wurtz-stannite Cu2GeSe4Zn / DFT (r2SCAN) (remark: doubtful: the gap is so narrow that the bands may be inverted) / directional harmonic mean hole mass ⟨1/mh*⟩⁻¹: 0.144 m₀
Al2InO6Sc (Cm, #8) / r2SCAN+D3(BJ) (remark: doubtful) / directional harmonic mean hole mass ⟨1/mh*⟩⁻¹: 2.199 m₀
K2NaLaF6 (I4/m), +1.5% biaxial strain in the (001) plane, other dimensions held / hybrid DFT (HSE06) (remark: doubtful) / directional harmonic mean hole mass ⟨1/mh*⟩⁻¹: 4.666 m₀
S (P21/c, #14), under 4 GPa pressure / rev-vdW-DF2 (remark: doubtful) / directional harmonic mean hole mass ⟨1/mh*⟩⁻¹: 1.136 m₀
Ga2S2SeTeZn (P1, #1) / DFT (PBEsol) / directional harmonic mean hole mass ⟨1/mh*⟩⁻¹: 0.301 m₀ / optical transition energy (median): 4.783 eV
CsHSe (P21/m, #11) / SCAN / directional harmonic mean hole mass ⟨1/mh*⟩⁻¹: 1.058 m₀
Bi7SbTe12 (Pm, #6) / r2SCAN+D3(BJ) / directional harmonic mean hole mass ⟨1/mh*⟩⁻¹: 0.439 m₀
Sr2TaNbN2O4 (P4cc), at 5 GPa / DFT (r2SCAN) (remark: doubtful) / directional harmonic mean hole mass ⟨1/mh*⟩⁻¹: 0.500 m₀